First-principles data

formula & symmetry & system & theory & remark & upper limit of the stable charge-state range [e] & lowest value of q among the stable charge states [e] \\
\hline
GaP & - & O$_\text{P}$ & r2SCAN with HSE06 band edges & this method missed its lab check & 1 & -1 \\
4H-SiC & P6$_3$mc & H$_\text{i}$ & DFT-HSE06 & a lower state may be missing & 1 & -1 \\